Formula, Space group, Method, Result
rhombohedral AlZn₈Sc₃, R3m, r²SCAN, scandium 3d occupation number per atom 2.2; DOS-weighted average of E − E_F over occupied Sc 3d states -1.68 eV; zinc 3d occupation number per atom 10; DOS-weighted average of E − E_F over occupied Zn 3d states -7.74 eV; aluminum 3p occupation number per atom 3.1; DOS-weighted average of E − E_F over occupied Al 3p states -3.51 eV
orthorhombic MnSrBaTe₃, Pnma, r2SCAN+rVV10, barium 5p occupation number per atom 6.0; Ba 5p-band center vs. VBM (occupied states) -13.19 eV; manganese 3d occupation number per atom 5.4; Mn 3d-band center vs. VBM (occupied states) -2.93 eV; tellurium 5s occupation number per atom 1.8; Te 5s-band center vs. VBM (occupied states) -10.28 eV
tetragonal SnPd₆Hf, P4/mmm, r²SCAN, tin 5p occupation number per atom 2.4; DOS-weighted average of E − E_F over occupied Sn 5p states -4.42 eV
Sr3Pd3Zn, C2/m, r²SCAN, palladium 4d occupation number per atom 9.7; DOS-weighted average of E − E_F over occupied Pd 4d states -2.70 eV; zinc 3d occupation number per atom 10; DOS-weighted average of E − E_F over occupied Zn 3d states -7.26 eV
weberite-type FeZnAg₂F₇, -, r2SCAN+U, silver 4d occupation number per atom 10; Ag 4d-band center vs. VBM (occupied states) -0.97 eV; zinc 3d occupation number per atom 9.9; Zn 3d-band center vs. VBM (occupied states) -4.44 eV; iron 3d occupation number per atom 5.5; Fe 3d-band center vs. VBM (occupied states) -7.29 eV
rhombohedral Mn₈Zr₃Hf, R3m, r²SCAN, hafnium 5d occupation number per atom 3.2; DOS-weighted average of E − E_F over occupied Hf 5d states -1.84 eV; zirconium 4d occupation number per atom 3.3; DOS-weighted average of E − E_F over occupied Zr 4d states -1.73 eV; manganese 3d occupation number per atom 5.7; DOS-weighted average of E − E_F over occupied Mn 3d states -2.76 eV
monoclinic ZrHf₃Sc₂N₆, C2/m, r²SCAN, scandium 3d occupation number per atom 1.6; DOS-weighted average of E − E_F over occupied Sc 3d states -4.18 eV; hafnium 5d occupation number per atom 2.3; DOS-weighted average of E − E_F over occupied Hf 5d states -4.81 eV; zirconium 4d occupation number per atom 2.5; DOS-weighted average of E − E_F over occupied Zr 4d states -4.22 eV
monoclinic Y₄Sb₂PS, P2/m, r2SCAN+rVV10, yttrium 4d occupation number per atom 2.0; antimony 5s occupation number per atom 1.5; DOS-weighted average of E − E_F over occupied Sb 5s states -9.57 eV; antimony 5p occupation number per atom 3.9; DOS-weighted average of E − E_F over occupied Sb 5p states -2.65 eV; phosphorus 3p occupation number per atom 4.0
orthorhombic AmP₃O₉, C222₁, r²SCAN, oxygen 2p occupation number per atom 4.8; O 2p-band center vs. VBM (occupied states) -4.65 eV
SrRhPtSn2, P4/nmm, r²SCAN, tin 5p occupation number per atom 2.9; DOS-weighted average of E − E_F over occupied Sn 5p states -3.21 eV
tetragonal RuFe₃Sr₄O₁₂, P4/mmm, r2SCAN+U, iron 3d occupation number per atom 5.6; DOS-weighted average of E − E_F over occupied Fe 3d states -6.27 eV; ruthenium 4d occupation number per atom 5.5; DOS-weighted average of E − E_F over occupied Ru 4d states -4.78 eV; oxygen 2p occupation number per atom 5.1; DOS-weighted average of E − E_F over occupied O 2p states -3.00 eV
SrAu2ZnGa2, P-3m1, r²SCAN, gold 5d occupation number per atom 9.6; DOS-weighted average of E − E_F over occupied Au 5d states -5.30 eV; zinc 3d occupation number per atom 10; DOS-weighted average of E − E_F over occupied Zn 3d states -7.82 eV; gallium 4s occupation number per atom 1.5; DOS-weighted average of E − E_F over occupied Ga 4s states -6.50 eV